We ran r2SCAN + transition-state theory with a kT/h prefactor on a regular O atom near the interface of amorphous Al2O3 on amorphous InGa3Zn2O8 (6.3 Å into the amorphous InGa3Zn2O8 from interface 1, total charge +1, reaction: O-H → H on another O, sought towards the channel's middle) (remark: one path at one site in one model; not checked against measurements) and found that its log10 of the zero-point-energy-corrected forward reaction frequency in Hz (s⁻¹) at 125 °C is 5.4, its log10 of the zero-point-energy-corrected forward reaction frequency in Hz (s⁻¹) at 400 °C is 8.7, its base-10 logarithm of the reverse rate constant (s⁻¹) including zero-point energy at 125 °C is 7.7 and its base-10 logarithm of the reverse rate constant (s⁻¹) including zero-point energy at 400 °C is 10.1.

When a vacuum-separated Hf$_{0.5}$Zr$_{0.5}$O$_2$ (100) slab containing 8 cation planes and constructed from the antipolar orthorhombic structure (space group Pbca) (bare slab with cations ordered in alternating Hf and Zr planes, Miller indices for a 10.0 × 5.2 × 5.1 Å cell) is calculated with PBEsol on r2SCAN+rVV10 geometries (remark: not checked against measurements), the surface formation energy (mean of both faces) is 1.83 J/m², the E − E(bulk monoclinic P21/c) is 419.3 meV per cation, the energy of the parent bulk crystal relative to the bulk monoclinic (P21/c) phase is 40.9 meV per cation and the vacuum-level difference ΔE$_{vac}$ between the two sides (absolute value) is 0.00 eV.

We ran rev-vdW-DF2 on the reaction CH2C(O)CHC(CH)O* → CH2C(O)CHC(C)O* + H* on Rh(211) and found that its carbon-hydrogen distance in the activated complex (bond being broken) is 1.46 Å, its absolute value of the transition-state imaginary frequency, frozen slab is 595 cm⁻¹, its Bader charge on the adsorbate in the transition state (net) is -1.02 e and its zero-point energy contribution to the forward activation barrier is -0.16 eV.

When Ti incorporated on the C sublattice in 3C-carborundum (q = +2, Ti displaced from the lattice site on relaxation, similar to a vacancy–interstitial complex, without phonon–carrier scattering) is calculated with HSE06 (partly with r2SCAN force constants) + T-matrix and Boltzmann transport (remark: the same calculation in r2SCAN missed its lab check on dopants that give free carriers; the defect's scattering is probably a little low; may not be converged in the phonon mesh; from a small supercell, whose images affect the defect strongly), the defect concentration n$_d$ that lowers κ$_L$ by 10% at room temperature is 2.2e+18 per cm³ and the defect concentration n$_d$ that lowers κ$_L$ by 50% at room temperature is 3.8e+19 per cm³.

We ran ωB97M-V//ωB97X-D3(BJ) on gaseous GaH(OMe) (name: hydrido(methoxo)gallium) and found that its cation relaxation energy (E$_{relaxed}$ − E$_{neutral}$ geometry) is -1.12 eV and its anion relaxation energy (E$_{relaxed}$ − E$_{neutral}$ geometry) is -0.44 eV.

When gaseous AlCl3(AsH3) (name: (arsine)trichloroaluminium) is calculated with ωB97M-V without VV10//ωB97X-D3(BJ), the net dipole moment is 5.25 D.

When Y incorporated on the Ga sublattice in α-gallium sesquioxide (R$\bar{3}$c) (neutral charge state, defect density 1×10²⁰ cm⁻³) is calculated with HSE06 (partly with r2SCAN force constants) + T-matrix and Boltzmann transport (remark: the same calculation in r2SCAN missed its lab check), the lattice thermal conductivity perpendicular to the c axis at room temperature is 13.0 W m-1 K-1 and the κ$_L$ ∥ c at room temperature is 13.6 W m-1 K-1.

We ran DFT-PBEsol on polar orthorhombic (Pca21) ZrO2 with Gd on 6.25% of the cation sites and Nb on 6.25% of the cation sites (stress-free, one quasi-random Zr28Gd2Nb2O64 cell, single domain, axis 1 the long one and 3 along the polarization as counted from fluorite) (remark: not checked against measurements) and found that its piezoelectric constant e$_{33}$ is -1.68 C/m², its piezoelectric constant e$_{31}$ is -1.77 C/m², its piezoelectric constant e$_{32}$ is -1.87 C/m², its piezoelectric constant e$_{15}$ is -0.27 C/m² and its piezoelectric constant e$_{24}$ is 0.85 C/m².

We ran HSE06 on r2SCAN geometries on an In atom (bonded to 6 O at 2.09 to 2.26 Å) in amorphous multicomponent oxide with In, Ga and Zn cations in a mole ratio of 1:3:2 (sample 4, generated by quenching, no defect introduced) (remark: such values missed their lab check, which had only other elements; a learned potential made the glass) and found that its ¹¹⁵In C_Q is -148 MHz.

We ran ωB97M-V/SMD//B3LYP-D4 on H$_2$O$_2$-induced Ge–Ge bond oxidation in a GeH$_2$(OH)-GeH$_3$ cluster modeling elemental Ge under aqueous conditions (microsolvated by 3 additional H2O, c(etchant) = 1 mol/L, oxidation in multiple steps) (remark: this method missed its lab check; in ωB97M-V/SMD it lies below a neighboring minimum, so is no barrier from that side) and found that its G$_{rel}$ of the 1st TS (Ge–O formation with 2-fold H transfer, 25 °C, separated reactants as reference) is 95.0 kJ mol⁻¹.

When the reaction CH2* → CH* + H* on Pt(111) is calculated with optB88-vdW//rev-vdW-DF2 (remark: not checked against measurements), the reaction energy relative to isolated adsorbed species, without coadsorbate interactions is -0.50 eV.

We ran rev-vdW-DF2 on SiICH3 adsorbed on Si-terminated Mo3Si(110) and found that its shortest Si_ads–Si_surf distance is 2.38 Å, its shortest Si–Mo bond length between adsorbate and surface is 2.46 Å, its shortest I–Mo bond length between adsorbate and surface is 2.97 Å, its internal C-H bond length of the adsorbate is 1.10 Å, its internal C-Si bond length of the adsorbate is 1.89 Å and its internal Si-I bond length of the adsorbate is 2.67 Å.

When a Si dangling bond (backed by three Si) near the interface of HfO2/SiO2 on Si(001) (0.6 Å into the Si from interface 4, the lower (001) face of Si against SiO2, total charge 0, reaction: Si-H + H2O → Si-OH + H2) is calculated with r2SCAN+rVV10 (remark: one path at one site in one model; an end point may not be fully relaxed; the path dips below its start; not checked against measurements), the energy of the reaction's starting structure, taking the isolated uncharged passivated site plus H$_2$O in vacuum as zero is 0.01 eV.

We ran DFT-r2SCAN on a single water molecule incorporated molecularly or as two hydroxyl groups in amorphous indium gallium zinc oxide (In:Ga:Zn = 2:1:1) (at a site beside a void where it rests at charge 0 as two hydroxyls, with O bonded to Zn at 2.06 Å, In at 2.11 Å, and O bonded to Ga at 1.85 Å, Zn at 2.04 Å) (remark: a learned potential made the glass; not checked against measurements, and a related check on crystals missed; one site in one model) and found that its ΔE(molecule → 2 OH) is -0.36 eV.

When CHC(O)CF(O)O adsorbed on Cu(111) is calculated with r2SCAN+rVV10//rev-vdW-DF2 (remark: the same calculation in rev-vdW-DF2 missed its lab check), the energy of formation from CH$_4$(g), H$_2$O(g), HF(g) and H$_2$(g) is 6.95 eV.

When beta-platinous iodide (P2$_1$/c) is calculated with rev-vdW-DF2, the cell volume per atom is 32.8 A^3/atom.

When Cl on O's site in MgO (Fm-3m) is calculated with DFT-HSE06 (remark: a further charge may be stable; this method missed its lab check), the maximum stable charge state is 1 e and the lowest thermodynamically stable charge state is 0.00 e.

When the gas-phase dissociative ionization e⁻ + TiF4(NHMe2) → TiF3(NHMe2) + F⁺ + 2 e⁻ is calculated with PBE0-D3(BJ)//ωB97X-D3(BJ) (remark: not checked against measurements), the thermodynamic energy threshold E$_{thr}$ at 0 K is 22.75 eV.

We ran B3LYP-D4/C-PCM with no outer waters on [SiF$_3$(OH)(H$_2$O)] dissolved in water (trigonal bipyramidal, S = 0) and found that its maximum harmonic frequency ω$_{max}$ is 3816 cm⁻¹.

We ran r2SCAN-D4//PBE0-D3(BJ) on the gas-phase reaction In(OEt)3 + H2O → In(OH)(OEt)2 + EtOH (remark: not checked against measurements; the saddle lies below the separated products; the reactants first form a complex; the barrier from the reactants' complex may be much higher) and found that its ΔH^‡ at 298 K for one step, referenced to isolated reactants is -62.8 kJ mol⁻¹.

When a single gas-phase pair of neutral As and In atoms (head-on impact, CM-frame energies, lowest electronic state obtained) is calculated with scalar-relativistic ωB97M-V (remark: not checked against measurements), the distance of closest approach at 1000 eV is 0.650 Å and the distance of closest approach at 3000 eV is 0.4643 Å.

We ran scalar-relativistic r2SCAN on a single gas-phase pair of neutral Mn and Zr atoms (Zr → Mn (at rest), vs. E$_{lab}$, classical scattering on the repulsive part of V(r), lowest state found) (remark: not checked against measurements) and found that its −(1/N)(dE/dx)_n at E = 266 eV is 441 eV Å², its −(1/N)(dE/dx)_n at E = 798 eV is 871 eV Å², its −(1/N)(dE/dx)_n at E = 2660 eV is 1670 eV Å² and its −(1/N)(dE/dx)_n at E = 7981 eV is 2570 eV Å².

When the reaction TaCl5 → TaCl4* + Cl* at a full inhibitor layer of aniline (bound by aniline → C6H6N* + ½ H2; 2.6 per nm²), less one molecule per cell, on bare Mo(110) (1.54 nm² cell) is calculated with optB88-vdW//r2SCAN+rVV10 (remark: not checked against measurements), the E$_{TS}$ relative to the separated reactants is -2.67 eV, the surface reaction barrier starting from the adsorbed state is 0.76 eV and the ΔE$_r$ for forming the adsorbed products from the non-interacting reactants is -2.86 eV.

When single Cr atom on suspended single-layer 1T-PtS$_2$ with one V_S in the top face is calculated with r2SCAN+rVV10 (remark: not checked against measurements; from below, a trap on the path costs more to leave; assumes that the spin changes freely), the ΔE‡ for downward passage through the sheet, relative to the landing site on the upper face is 2.12 eV and the ΔE‡ for upward passage through the sheet, relative to the landing site on the lower face is 1.84 eV.

When an O atom (bonded to 3 In and 1 Ga; 2.60 Å from the defect) at an O vacancy (charge 0; the missing O was bonded to 2 In and 1 Zn; nearest metals In at 2.0 Å, Zn at 2.1 Å, In at 2.6 Å, In at 2.7 Å and Ga at 3.4 Å) in amorphous multicomponent oxide with In, Ga and Zn cations in a mole ratio of 3:1:1 is calculated with DFT-r2SCAN (remark: such values missed their lab check; a learned potential made the glass; it may ionize in a larger cell), the ¹⁷O quadrupolar coupling constant C_Q is 2.84 MHz and the electric field gradient asymmetry parameter is 0.56.

When O vacancy near the amorphous Al$_2$O$_3$/amorphous In$_3$GaZn$_2$O$_8$ interface (2.1 Å into the amorphous Al2O3 from interface 2, total charge +1, reaction: H in the O vacancy → the vacancy + H on a nearby anion) is calculated with HISS + transition-state theory with a kT/h prefactor (remark: one path at one site in one model; the products have a lower arrangement; not checked against measurements), the base-10 logarithm of the reverse rate constant (s⁻¹) including zero-point energy at 125 °C is 7.4 and the base-10 logarithm of the reverse rate constant (s⁻¹) including zero-point energy at 400 °C is 9.9.

We ran DFT-HSE06 on wurtzite AlN with Lu on 16.7% of the cation sites (stress-free, one quasi-random Al40Lu8N48 cell, single domain) (remark: not checked against measurements) and found that its stiffness coefficient C11 is 333 GPa, its stiffness coefficient C12 is 141 GPa, its stiffness coefficient C13 is 122 GPa, its stiffness coefficient C33 is 286 GPa and its stiffness coefficient C44 is 104 GPa.

We ran PBEsol + non-self-consistent spin-orbit coupling on rescaled r2SCAN geometries on a free-standing 0.44 nm thick (11-20) film of WC (P-6m2) (3 atomic layers, 300 K, current along [0001]) (remark: not checked against measurements; functionals differ widely on its moments) and found that its ballistic Landauer conductance per width is 6.61 G₀/nm, its ballistic electrical conductance divided by cross-section area is 1.18 ×10¹⁵ S/m², its area-normalized ballistic conductance relative to bulk is 4.92 and its conductivity relative to bulk at the same constant relaxation time is 3.97.

We ran ωB97M-V//ωB97X-D3(BJ) on gaseous TeO2 (name: tellurium dioxide) and found that its lowest-energy spin multiplicity is 1.

We ran LAK on r2SCAN geometries on an O atom (bonded to 3 In and 1 Zn at 1.99 to 2.31 Å) in amorphous multicomponent oxide with In, Ga and Zn cations in a mole ratio of 3:1:2 (sample 1, generated by quenching, no defect introduced) (remark: such values missed their lab check; a learned potential made the glass) and found that its ¹⁷O quadrupolar coupling constant C_Q is -1.24 MHz.

We ran r2SCAN+rVV10 on HBr adsorbed on single-layer WS$_2$ without a substrate (undissociated, 0.72 molecules/nm²) and found that its E$_{def}$(surface) is 0.00 eV, its deformation energy of the adsorbate is 0.00 eV, its interaction energy between the deformed adsorbate and the deformed surface is -0.17 eV, its dispersion component of the adsorption energy from the nonlocal correlation functional is -0.11 eV, its change in zero-point vibrational energy on adsorption is 0.02 eV and its maximum adsorbate vibrational wavenumber (harmonic approximation) is 2499 cm⁻¹.

When Ni at an interstitial site in tungsten silicide (WSi$_2$) (I4/mmm) is calculated with RPBE on r2SCAN geometries (remark: not checked against measurements; may not be converged with the cell's size), the E$_{sol}$(Ni) vs. bulk Ni is 1.75 eV.